According to r2SCAN, YNi2Zn3 in P6/mmm, #191 has a density of states within about 0.4 eV of the Fermi level of 0.568 states/eV per atom.

According to SevenNet-l3i5 (machine-learned potential), Cd2Hg2S3Se in Pm has a shear modulus (Hill average) of 14.75 GPa, a Young's modulus (Hill average) of 40.29 GPa, a Poisson's ratio (Hill average) of 0.366, a longitudinal speed of sound in a polycrystal of 3.398 km/s, a transverse speed of sound in a polycrystal of 1.564 km/s and an elastic Debye temperature of 173.7 K.

According to PBEsol, neutral barium on the magnesium site (Ba_Mg) in BaMg2InGa in I4mm, #107 (25 atoms per supercell) has a density of states within about 0.4 eV of the Fermi level of 0.531 states/eV per atom.

According to SCAN+rVV10, europium at the lanthanum position (Eu_La) (site 1 of 2) in La2W2O9 in P-1, #2 (1 in every 4 substituted) (remark: doubtful: it includes the strain energy of another functional's geometry) has a substitution energy of 2.36 eV.

According to r2SCAN, the (0001) surface of Mg4In3 in P63/m, #176 (10.6 Å thin film) has a mean distance to the nearest neighbour of 3.050 Å, a distance between the film's outermost nuclei of 7.929 Å and a shortest distance between two atoms of 3.028 Å.

At the PBEsol level, the (110) surface of MgLaYAl in F-43m, #216 (7.9 Å thin film) shows a density of states within about 0.2 eV of the Fermi level of 0.928 states/eV per atom.

At the r2SCAN level, Mg3CdSeTe3 in Amm2, #38 shows a transverse speed of sound in a polycrystal of 1.864 km/s and an elastic Debye temperature of 195.8 K.

At the r2SCAN level, the (001) surface of KInSe in Cmcm (13.0 Å film) shows a mean distance to the nearest neighbour of 2.928 Å, a distance between the film's outermost nuclei of 10.95 Å and a shortest distance between two atoms of 2.725 Å.

According to MS-PBEl, the (001) surface of Ca2Pd6Ga in C2/m, #12 (11.7 Å thin film) has a calculated band gap of 0.00 eV.

At the SOGGA level, YPd2Si in P63/mmc, #194 (remark: doubtful: it includes the strain energy of another functional's geometry) shows an energy of formation of -0.93 eV/atom.

At the MACE-MPA-0 (machine-learned potential) level, Fe2Co3Ni2 in C2/m shows a lowest optical phonon at the zone centre (negative if imaginary) of 139.4 cm⁻¹.

According to HSEsol, selenium at the bromine position (Se_Br) in YHBrI in P63mc, #186 (1 in every 8 substituted) (remark: doubtful) has a calculated widest gap near the Fermi level of 3.174 eV, a net spin moment of the cell of 0.996 μB and a largest spin moment on one atom of 0.401 μB.

According to rMS-RPBEl, indium at the germanium position (In_Ge) (site 1 of 4) in Ni6PtGe4 in P3m1, #156 (1 in every 12 substituted) (remark: doubtful: it includes the strain energy of another functional's geometry) has a substitution energy of 0.45 eV.

At the PBEsol+DMFT level, MnCoTe2 in P-4m2 shows a largest lasting moment of a d shell in the paramagnet of 3.182 μB and a largest instantaneous moment of a d shell of 3.437 μB.

At the r2SCAN level, Hf9Zr6PSe20Te9 in P31m, #157 shows a density of states within about 0.4 eV of the Fermi level of 0.149 states/eV per atom.

At the PET-MAD-S 1.6 (machine-learned potential) level, a neutral La vacancy in MgLaCu2Si2 in C2/m (24-atom cell, from the pure elements) shows a defect formation energy of 4.48 eV.